First-principles data

r2SCAN-D4//rev-vdW-DF2 run on gaseous Er2(OtBu)2(C5H5)4 in the saturated vapor over solid Er2(OtBu)2(C5H5)4, molecular crystal, space group P21/c, 2 formula units per primitive cell (remark: the same calculation in rev-vdW-DF2 missed its lab check on differences between like compounds; melting and decomposition are ignored; this method overstates metal-organics' vapor pressures, on average over tenfold; a very soft mode may overstate the entropy and pressure) finished: mole fraction (at the temperature where the vapor pressure is 1 Torr) = 0.27
r2SCAN-D4//rev-vdW-DF2 run on gaseous ZnC7H14O2 in the saturated vapor over solid Zn4(C5H9O2)4(Et)4 (C5H9O2 has SMILES [O-]CC1CCCO1), molecular crystal, space group I41/a, Z = 2 in the primitive cell (remark: the same calculation in rev-vdW-DF2 missed its lab check on differences between like compounds; melting and decomposition are ignored; this method overstates metal-organics' vapor pressures, on average over tenfold) finished: mole fraction (at the temperature where the vapor pressure is 1 Torr) = 0.087
rev-vdW-DF2 run on gaseous AlC9H23N2O in the saturated vapor over solid Al2(C7H17N2O)2(Me)4 (C7H17N2O has SMILES CN(C)CC([O-])CN(C)C), molecular crystal, s.g. P-1, 1 formula unit per primitive cell, hypothetical, indium-analogue packing, disorder resolved into an ordered model (remark: this method missed its lab check on differences between like compounds; melting and decomposition are ignored; this method overstates metal-organics' vapor pressures, on average over tenfold; this functional's sublimation energies depend on the pseudopotentials) finished: mole fraction (at the temperature where the vapor pressure is 1 Torr) = 0.14